| Crystal | Symmetry | Method | Remark | Energy relative to the Pm ordering with 22% unlike pairs [meV/atom] |
|---|---|---|---|---|
| Ge4S2SeTe | Cm | DFT-r2SCAN | doubtful: it includes the strain energy of another functional's geometry | -1.864 |
| Ge4SSe2Te | Cm | DFT-PBE | doubtful: it includes the strain energy of another functional's geometry | 0.427 |